* Cs2RbBiH6 (Fm-3m): r2SCAN formation energy from the elements -0.03 eV per atom